- CuPt-ordered In2AsSb (R3m), (11-20) surface, 8.9 Å film: DFT (PBEsol) mean distance to the nearest neighbour 2.675 Å, distance between the film's outermost nuclei 7.667 Å, shortest distance between two atoms 2.623 Å
- (0 1 0)-oriented ZrPtSi2 surface (Pmc2_1, No. 26), 6.9 Å slab: DFT (PBEsol) mean distance to the nearest neighbour 2.511 Å, distance between the film's outermost nuclei 5.894 Å, shortest distance between two atoms 2.473 Å
- zirconium(IV) carbide, (001) slab, thickness ~9 Å, Mo replacing the outermost Zr atoms: DFT (PBEsol) mean distance to the nearest neighbour 2.110 Å, height between the outermost atoms 6.744 Å, distance from a replaced site to the nearest atom of the rest of the film 1.961 Å
- RuIr (P-6m2), (11-20) surface, 5.4 Å film: DFT (PBEsol) mean distance to the nearest neighbour 2.553 Å, distance between the film's outermost nuclei 3.827 Å, shortest distance between two atoms 2.544 Å
- (0 0 1)-oriented anatase hafnium(IV) oxide surface, 13.2 Å slab: DFT (PBE) mean distance to the nearest neighbour 2.068 Å, distance between the film's outermost nuclei 11.61 Å, shortest distance between two atoms 2.061 Å
- SnSTe (Pm), sheet, 2 layers: PBE+D3(BJ) mean distance to the nearest neighbour 2.724 Å, height between the outermost atoms 22.04 Å, mean spacing of the layers 12.33 Å
- (1 0 0)-oriented SrAl4 surface (I4/mmm, No. 139), 8.9 Å slab: DFT (PBE) mean distance to the nearest neighbour 2.815 Å, distance between the film's outermost nuclei 6.994 Å, shortest distance between two atoms 2.628 Å
- MgZnO2 (R3m), (11-20) surface, 8.1 Å film: DFT (PBEsol) mean distance to the nearest neighbour 1.920 Å, distance between the film's outermost nuclei 6.489 Å, shortest distance between two atoms 1.851 Å
- (0 0 1)-oriented ZrPtSi surface (Pnma, No. 62), 11.4 Å slab: DFT (PBE) mean distance to the nearest neighbour 2.575 Å, distance between the film's outermost nuclei 10.04 Å, shortest distance between two atoms 2.434 Å
- AuCu3-type ScIn3 (Pm-3m), (111) surface, 7.7 Å film: DFT (PBEsol) mean distance to the nearest neighbour 3.089 Å, distance between the film's outermost nuclei 5.461 Å, shortest distance between two atoms 3.021 Å
- (0 0 1)-oriented TiGeO4 surface (I4_1/a, No. 88), 7.7 Å slab: DFT (PBEsol) mean distance to the nearest neighbour 1.815 Å, distance between the film's outermost nuclei 6.868 Å, shortest distance between two atoms 1.779 Å
- Pb, (0001) film, about 12 Å thick, with In for the outermost Pb: DFT (PBE) mean distance to the nearest neighbour 3.510 Å, height between the outermost atoms 8.618 Å, distance from a replaced site to the nearest atom of the rest of the film 3.510 Å
- ZrTiSi2 (Pmc21), (010) surface, 5.1 Å film: DFT (PBEsol) mean distance to the nearest neighbour 2.505 Å, distance between the film's outermost nuclei 4.201 Å, shortest distance between two atoms 2.388 Å
- (1 1 1)-oriented Pd3In surface (Pm-3m, No. 221), 9.1 Å slab: DFT-LDA mean distance to the nearest neighbour 2.744 Å, distance between the film's outermost nuclei 6.902 Å, shortest distance between two atoms 2.737 Å
- rock-salt HfN (Fm-3m), (001) surface, 11.3 Å film: DFT (PBEsol) mean distance to the nearest neighbour 2.211 Å, distance between the film's outermost nuclei 9.171 Å, shortest distance between two atoms 2.151 Å
- (1 0 0)-oriented W5Mo2 surface (Fmmm, No. 69), 7.9 Å slab: DFT (r2SCAN) mean distance to the nearest neighbour 2.564 Å, distance between the film's outermost nuclei 6.186 Å, shortest distance between two atoms 2.476 Å
- Cu2AsBr (P3m1), (11-20) surface, 5.3 Å film: DFT (PBEsol) mean distance to the nearest neighbour 2.327 Å, distance between the film's outermost nuclei 4.538 Å, shortest distance between two atoms 2.282 Å
- (11-20)-oriented WMo2C3 surface (P-6m2, No. 187), 8.6 Å slab: DFT-LDA mean distance to the nearest neighbour 2.106 Å, distance between the film's outermost nuclei 7.021 Å, shortest distance between two atoms 2.012 Å
- (0 1 0)-oriented TiNiGe surface (Pnma, No. 62), 3.8 Å slab: DFT (r2SCAN) mean distance to the nearest neighbour 2.359 Å, distance between the film's outermost nuclei 2.407 Å, shortest distance between two atoms 2.327 Å
- (0 1 0)-oriented WTiSi2 surface (P-6m2, No. 187), 4.5 Å slab: DFT (PBE) mean distance to the nearest neighbour 2.521 Å, distance between the film's outermost nuclei 2.784 Å, shortest distance between two atoms 2.395 Å
- (1 0 0)-oriented NbW surface (Cmme, No. 67), 9.7 Å slab: DFT (PBE) mean distance to the nearest neighbour 2.636 Å, distance between the film's outermost nuclei 8.118 Å, shortest distance between two atoms 2.559 Å
- CdBrI (P3m1, No. 156), atomically thin sheet, 4L: PBE+D3(BJ) mean distance to the nearest neighbour 2.881 Å, height between the outermost atoms 23.08 Å, mean spacing of the layers 6.588 Å
- arsenious oxide (Fdd2, No. 43), atomically thin sheet, 2L: r²SCAN+D3(BJ) mean distance to the nearest neighbour 1.782 Å, height between the outermost atoms 6.138 Å, mean spacing of the layers 4.507 Å
- (0 0 1)-oriented sodium lanthanum oxide surface (I4_1/amd, No. 141), 14.2 Å slab: DFT (PBEsol) mean distance to the nearest neighbour 2.384 Å, distance between the film's outermost nuclei 11.31 Å, shortest distance between two atoms 2.310 Å
- (1 0 0)-oriented SrAuSi3 surface (I4mm, No. 107), 6.7 Å slab: DFT (PBE) mean distance to the nearest neighbour 2.654 Å, distance between the film's outermost nuclei 4.627 Å, shortest distance between two atoms 2.483 Å
- ordered PtS0.5Te0.5 (R3m, No. 160), atomically thin sheet, 1L nanosheet: PBE+D3(BJ) mean distance to the nearest neighbour 2.464 Å, height between the outermost atoms 3.959 Å, lattice constant a 3.742 Å
- HfZrO4 (P21/c), (001) surface, 5.3 Å film: DFT-LDA mean distance to the nearest neighbour 1.953 Å, distance between the film's outermost nuclei 4.193 Å, shortest distance between two atoms 1.940 Å
- (0 1 0)-oriented HfZrNbN3 surface (Imm2, No. 44), 9.0 Å slab: DFT (PBE) mean distance to the nearest neighbour 2.204 Å, distance between the film's outermost nuclei 7.081 Å, shortest distance between two atoms 2.134 Å
- Cr2Al, (110) slab, thickness ~8 Å, Si replacing the outermost Al atoms: DFT (PBEsol) mean distance to the nearest neighbour 2.348 Å, height between the outermost atoms 6.326 Å, distance from a replaced site to the nearest atom of the rest of the film 2.593 Å
- GeGa2Te4 (R3m, No. 160), atomically thin sheet, 1L nanosheet: rVV10 mean distance to the nearest neighbour 2.829 Å, height between the outermost atoms 10.48 Å, lattice constant a 4.115 Å
- (1 0 0)-oriented LaIrSi3 surface (I4mm, No. 107), 8.6 Å slab: DFT (PBE) mean distance to the nearest neighbour 2.532 Å, distance between the film's outermost nuclei 6.499 Å, shortest distance between two atoms 2.318 Å
- Ba2YNbO6 (Fm-3m), (110) surface, 6.0 Å film: DFT (r2SCAN) mean distance to the nearest neighbour 2.112 Å, distance between the film's outermost nuclei 5.139 Å, shortest distance between two atoms 1.828 Å